First-principles data

We ran scalar-relativistic r2SCAN on the helium–chlorine neutral-atom pair in isolation (lowest electronic state found, positive when Cl carries the partial positive charge) and found that its dipole moment at a separation of 0.6 Å is 1.16 D, its dipole moment at a separation of 0.7 Å is 1.20 D, its dipole moment at a separation of 0.8 Å is 0.67 D, its dipole moment at a separation of 0.9 Å is -1.47 D, its dipole moment at a separation of 1 Å is -2.53 D and its dipole moment at a separation of 1.1 Å is -1.90 D.
We ran r2SCAN-D4//ωB97X-D3(BJ) on the CI3 + Cl⁺ + 2e⁻ channel in the electron ionization of gas-phase CClI3 and found that its thermochemical threshold Eth(0 K) is 15.63 eV.
When the Σ31 (651)[-111] symmetric tilt grain boundary in CsCl-type RuAl is calculated with r2SCAN meta-GGA (remark: not checked against measurements), the interfacial energy of the grain boundary is 1.578 J m-2 and the ΔV/A is 0.26 Å.
When a Ga atom (with a share of the trapped electrons; neighbours O at 1.87, 2.00, 2.02 and 2.16 Å; nearest metal Ga at 2.40 Å; 3.44 Å from the defect) at interstitial H (charge -1; as a hydroxyl; nearest metals Ga at 2.5 Å, Ga at 2.5 Å, Ga at 2.6 Å, Ga at 2.7 Å and Ga at 2.7 Å) in amorphous Ga2O3 is calculated with HSE06 on r2SCAN geometries (remark: such values missed their lab check; a learned potential made the glass; metals trap two of the electrons, and in HSE06 such forms are almost never as stable as charge +1; includes a lasting rearrangement of the glass), the ⁷¹Ga quadrupolar coupling constant C_Q is -42.4 MHz and the quadrupole asymmetry parameter η is 0.30.
We ran HSE06 on r2SCAN geometries on an O atom (bonded to 2 In and 1 Ga; 3.67 Å from the defect) at interstitial H (charge -1; as a hydroxyl; nearest metals Zn at 2.1 Å, Zn at 2.3 Å, Ga at 2.3 Å, In at 2.7 Å and In at 3.0 Å) in amorphous In-Ga-Zn oxide (In:Ga:Zn = 2:1:1) (remark: such values missed their lab check; a learned potential made the glass; it may ionize in a larger cell; metals trap two of the electrons, and in HSE06 such forms are almost never as stable as charge +1) and found that its oxygen-17 quadrupolar coupling C_Q is -3.68 MHz.
When a Zn atom (bonded to 4 O; 3.75 Å from the defect) at an O vacancy (charge 0; the missing O was bonded to 2 In and 1 Zn; nearest metals In at 1.4 Å, In at 2.1 Å, Zn at 2.2 Å, In at 3.2 Å and Zn at 3.3 Å) in amorphous In-Ga-Zn oxide (In:Ga:Zn = 5:1:3) is calculated with r2SCAN meta-GGA (remark: such values missed their lab check; a learned potential made the glass; the sign means little, as η is near 1), the ⁶⁷Zn NMR quadrupolar coupling parameter C_Q is 14.3 MHz and the quadrupole asymmetry parameter η is 1.
We ran scalar-relativistic r2SCAN on the silver–thallium neutral-atom pair in isolation (spin-polarized (unrestricted), lowest state found) and found that its net number of unpaired spins at a separation of 0.4 Å is 0.00, its net number of unpaired spins at a separation of 0.45 Å is 0.00, its net number of unpaired spins at a separation of 0.5 Å is 2, its net number of unpaired spins at a separation of 0.6 Å is 2, its net number of unpaired spins at a separation of 0.7 Å is 2 and its net number of unpaired spins at a separation of 0.8 Å is 2.
When gaseous TaCl2Br (name: bromodichlorotantalum) is calculated with PBE0-D3(BJ)//ωB97X-D3(BJ) (remark: not checked against measurements; a ground state's spin is unsure), the ionization energy without geometry relaxation is 7.68 eV, the first adiabatic ionization energy is 7.39 eV, the EA_v is 1.27 eV and the adiabatic electron affinity (EA_a) is 1.54 eV.
When diffusion of the Co vacancy along the coincidence interface of B20 CoSi(001) with two sheets of graphene (supercell with 4:15 surface unit cells, rotation angle 15°, in-plane strains in graphene of 0.8% and -3%) is calculated with RPBE+D4 (remark: the same calculation in r2SCAN missed its lab check; an idealized interface; not relaxed in its magnetic state; its dispersion energy is unsure; the saddle's electronic state is unsure; the interface was relaxed in a higher electronic state), the lowest-direction migration energy relative to bulk is -0.99 eV and the migration barrier in the easiest direction minus the bulk's, plus the segregation energy is -1.68 eV.
When gaseous ReF3 (name: rhenium trifluoride) is calculated with ωB97M-V//ωB97X-D3(BJ), the weight of Re-centered 5d orbitals in the vertical-ionization hole orbital is 67 %, the weight of Re-centered 6s orbitals in the vertical-ionization hole orbital is 31 % and the √⟨r²⟩ of the orbital emptied upon vertical ionization is 1.4 Å.
When a metal with a share of the trapped electrons at interstitial H (charge -1; with two electrons trapped on metals) in amorphous In-Ga-Zn-O (In:Ga:Zn = 2:1:2) is calculated with LAK ΔSCF on r2SCAN geometries (remark: not checked against measurements; a learned potential made the glass; most sites may ionize in a larger cell; some sites aren't minima in HSE06; most sites include a lasting rearrangement of the glass; most sites are probably less stable than at charge +1), the In 3d XPS BE shift variability between sites where the probed atom is In (1 SD, n = 19) is 0.25 eV.
We ran r2SCAN+rVV10 on the reaction C (adatom) + Si (top layer) → C (top layer) + Si (adatom) (an adatom's exchange into the top layer) on clean Si(001)-(2×1) under +1.5% biaxial strain (periodic surface cell, 2.44 nm²) (remark: a bare dimer is flat rather than buckled in some state; on this stretched face a flat dimer may be lower) and found that its ZPE(TS) − ZPE(initial state of the path) is -0.03 eV and its ZPE correction to the reaction energy is -0.01 eV.
When an In atom (neighbours O at 2.05, 2.08, 2.14, 2.15 and 2.44 Å; nearest metal In at 3.19 Å; 3.5 Å from the defect) at an O vacancy (charge +1; the missing O was bonded to 1 In and 2 Ga; nearest metals Ga at 1.7 Å, Ga at 2.0 Å, In at 2.3 Å, In at 3.5 Å and In at 3.5 Å) in amorphous indium-gallium oxide (1:1 In:Ga) is calculated with HSE06 on r2SCAN geometries (remark: a learned potential made the glass; this form is never the stable one in HSE06), the local s spin magnetization inside the PAW sphere is 0.002 electrons, the on-site p spin magnetisation within the PAW radius is 0.001 electrons and the d-orbital spin population in the atom's PAW sphere is 0.000 electrons.
When a Cl atom (bonded to Si of the surface; one of 3 alike) of reacted GaCl3 (split into Ga (on Si) and 3 × Cl (on Si)) on bare Si(100) in the p(2×2) buckled-dimer reconstruction (θ = 0.85 nm⁻²) is calculated with PBEsol ΔSCF on r2SCAN+rVV10 geometries (remark: its lab check passed, but had no case like this; other products may be lower), the BE(Cl 2p3/2) relative to E_vac of the surface prior to adsorption (single-line experimental calibration) is 204.07 eV.
We ran transition-state theory on rev-vdW-DF2//r2SCAN+rVV10 on the reaction GaMe3 → C3H8Ga* + H* (by C-H scission; GaMe3 = trimethylgallium) at a full inhibitor layer of butanethiol (bound by BuSH → C4H9S* + ½ H2; 5.9 per nm²), less one molecule per cell, on clean Mo(110) surface (surface cell area 1.54 nm², p = 10 Pa) (remark: not checked against measurements; from a constrained structure, not a true saddle; the top may be a constrained point on the way into the layer; with estimated vibrations) and found that its Arrhenius activation energy for reaction from the adsorbed state (250 °C) is 1.10 eV, its log10[k(250 °C)/s⁻¹] for the adsorbed precursor state reacting is 1.5 and its log10 of the reaction probability per impingement at T = 250 °C is -12.3.
We ran optB88-vdW//r2SCAN+rVV10 on the reaction [CH3O3S]* + Hf(NMe2)4 → NMe2* + [CH3O3S]Hf(NMe2)3 (Hf(NMe2)4 = tetrakis(dimethylamido)hafnium) at a full inhibitor layer of methanesulfonic acid (bound by MeSO3H + OH* → CH3SO3* + H2O; 3.4 per nm²), less one molecule per cell, on amorphous SiO2 with 4.1 OH per nm² (1.45 nm² cell) (remark: not checked against measurements; one patch of a glass that a learned potential made; the slab has a lower form) and found that its reaction energy before product desorption, relative to the separated reactants is -1.48 eV.
When the bond scission of adsorbed CF3CHO that gives CF3CO* and H* on iridium (211) is calculated with rev-vdW-DF2, the stretched C-H bond length in the TS geometry (bond breaking) is 1.44 Å, the magnitude of the TS imaginary frequency with the slab atoms held fixed is 565 cm^-1, the net QTAIM charge on the adsorbate in the transition state is -0.41 e and the E_ZPE(TS) − E_ZPE(IS) is -0.12 eV.
When gaseous Sc(OH)3 is calculated with PBE0-D3(BJ), the permanent dipole moment is 0.00 D, the HOMO eigenvalue is -8.27 eV, the calculated E_LUMO − E_HOMO is 6.87 eV, the E_ZPE is 98.0 kJ/mol, the absolute entropy at 298 K (standard state) is 341 J/(mol K) and the harmonic wavenumber of the most intense infrared absorption is 732 cm^-1.
When an O atom (bonded to 2 In, 1 Ga and 1 Zn; 3.74 Å from the defect) at interstitial H (charge +1; as a hydroxyl; nearest metals In at 2.5 Å, In at 2.7 Å, In at 2.7 Å, Ga at 2.7 Å and Ga at 2.8 Å) in amorphous InGaZnO4 (a-InGaZnO4) is calculated with HSE06 on r2SCAN geometries (remark: such values missed their lab check; a learned potential made the glass), the oxygen-17 quadrupolar coupling C_Q is 1.88 MHz.
When the gas-phase ion-pair formation e⁻ + Ir(acac)(cod) → Ir(cod)⁺ + acac⁻ + e⁻ (acac: acetylacetonato, cod: 1,5-cyclooctadiene) is calculated with r2SCAN-D4//ωB97X-D3(BJ) (remark: not checked against measurements), the thermochemical threshold Eth(0 K) is 8.25 eV.
We ran PBEsol + non-self-consistent spin-orbit coupling on rescaled r2SCAN geometries on a free-standing 0.69 nm thick (100) film of TaAs (I41md) (4 atomic layers, 300 K, current along [010]) (remark: not checked against measurements; very sensitive to the Fermi level) and found that its ballistic conductance divided by width (Gb/W) is 1.73 G₀/nm, its specific ballistic conductance Gb/A is 0.196 ×10¹⁵ S/m², its (G_bal/A)/(G_bal/A)_bulk is 5.93 and its conductivity normalised by its bulk value at the same constant τ is 3.07.
When gaseous HfCl4(py)⁺ (doublet, cation of: tetrachloro(pyridine)hafnium) is calculated with ωB97X-D3(BJ), the maximum bond angle θ(Cl-Hf-N) is 147 degrees.
When WOF4* + SiH3* → WOF3* + SiH3F* on tetragonal WSi2(112) (Si termination) is calculated with harmonic transition-state theory on r2SCAN+rVV10//rev-vdW-DF2 (remark: the same calculation in rev-vdW-DF2 missed its lab check on barriers; the path may rise further; only an estimate, as no saddle converged), the common logarithm of the rate constant of the forward reaction in s⁻¹ per site, at 200 °C and unit coverages is 10.4, the common logarithm of the rate constant of the forward reaction in s⁻¹ per site, at 300 °C and unit coverages is 10.5, the common logarithm of the rate constant of the forward reaction in s⁻¹ per site, at 400 °C and unit coverages is 10.5 and the log10 kb (s⁻¹ per site, unit coverages) at 300 °C is -1.2.
We ran r2SCAN+rVV10 on the P21/c monoclinic phase of ZrO2 with Ca dopants on 3.12% of cation sites and Nb co-dopants on 6.25% (unstressed, disorder represented by a single Zr29Nb2CaO64 quasirandom cell) and found that its average low-frequency dielectric constant at constant strain is 20.7, its smallest principal component of the clamped static dielectric tensor is 16.5, its ε2^S (static, ε1^S ≤ ε2^S ≤ ε3^S, principal values) is 21.9 and its largest eigenvalue of the static dielectric tensor at fixed strain is 23.7.
When the aqueous conversion of [CrCl2(OH)2(H2O)2]⁻ (octahedral, quartet) to [CrCl2(OH)2(H2O)]⁻ (square pyramidal, quartet) (mass-balanced with liquid-phase water) is calculated with ωB97M-V/SMD//B3LYP-D4 with no outer waters (remark: not checked against measurements), the ΔG°(25 °C) is 22.2 kJ/mol.
We ran ωB97M-V//ωB97X-D3(BJ) on the gas-phase dissociation ZnCl(hmds)⁻ → ZnCl⁻ + hmds (hmds: bis(trimethylsilyl)amido) (remark: not checked against measurements) and found that its energy change on dissociation at 0 K is 2.51 eV.
When polar o-ZrO2 co-doped with cation-site Sc (6.25%) and anion-site F (3.12%) (σ = 0, Zr30Sc2O62F2 SQS (one configuration), homogeneous P reversal through P4_2/nmc) is calculated with r2SCAN+rVV10 (remark: this method missed its lab check; real films switch at far lower fields), the intrinsic Ec from the steepest slope of the path (forward) is 11.8 MV/cm and the intrinsic coercive field from the maximum slope of the switching path, backward is 10.3 MV/cm.
We ran PBEsol + Kubo-Greenwood on anti-site disordering in orthorhombic TiSi2 (No. 63) (long-range order parameter S = 0.91, with 1 fully ordered and 0 fully disordered, static lattice, directionally averaged) (remark: not checked against measurements) and found that its electrical resistivity in the T → 0 limit is 137 micro-ohm cm.
When the vacancy–H complex (v_As–H_i) in cubic AlAs (ground-state configuration in each charge state) is calculated with HSE06 hybrid DFT (remark: not checked against measurements), the trace of the relaxation volume tensor for q = +2, EF at the VBM is 8.4 Å^3, the relaxation volume for q = +2, EF at the CBM is 1.7 Å^3, the slope of defect formation energy vs. (001) biaxial tensile strain, charge state +2, Fermi level at VBM is -41 meV/%, the dE_f/dε for uniaxial stress ∥ [110] (ε > 0 in tension, q = +2, EF = E_VBM, min. over orientations) is -26 meV/% and the strain coefficient of the formation energy (tension positive) for uniaxial loading along [110] with free lateral relaxation, most positive over orientations, charge +2, Fermi level at EV is -15 meV/%.
We ran HSE06 at r2SCAN's lattice on the Ge–H complex (Ge_Al–H_i) in corundum (Al2O3) (q = 0, point group C3) and found that its d(H–Ge) at the defect is 1.481 Å.
We ran r2SCAN+rVV10 on Al6 cluster adsorbed on clean GaN(10-10) (energetically preferred 3D or upright adsorption geometry) and found that its shortest Al-Al distance in the cluster is 2.45 Å, its shortest distance to a surface N atom is 1.92 Å, its cluster-projected net spin moment, Hirshfeld scheme is 0.0 Bohr magnetons and its adhesion energy of the cluster to the support, without cluster relaxation energy (positive = attractive) is 12.31 eV.
When the H interstitial (H_i) in tetragonal HfSiO4 (No. 141) (charge 0, spin 1/2, about C2 symmetry, nucleus: O with 1 Si at 1.64 Å and 2 Hf at 2.14 to 2.21 Å, 2.04 Å from the atom with the most spin, mean of 2 alike) is calculated with PBEsol on HSE06 geometries (remark: this charge is never the stable one), the ¹⁷O isotropic hyperfine coupling constant is -39.6 MHz, the ¹⁷O axial hyperfine parameter b with A∥ = a + 2b is -10.6 MHz and the N↑ − N↓ in the atom's Voronoi cell is 0.064 electrons.